[MACE-MPA-0 (machine-learned potential)] Rb3OI (P6_3/mmc, No. 194), neutral oxygen vacancy defect (Vac_O), supercell size: 30 atoms, reference: pure elements: formation energy E_f = 3.69 eV
[PET-OMat-S (machine-learned potential)] Lu5Sc3C6 (P1, No. 1): cell volume per atom = 15.2 Å3/atom
[vdW-DF-cx] Ga6Al2N5P3 (Cm, No. 8), tin at the phosphorus position (Sn_P) (site 3 of 3), substituted fraction x = 1/6 (remark: doubtful: it includes the strain energy of another functional's geometry): substitutional energy = 3.06 eV
[r2SCAN] ScZrTaO6 (P42nm): theoretical width of the largest electronic gap close to E_F = 3.830 eV, theoretical E_LUMO − E_HOMO = 3.830 eV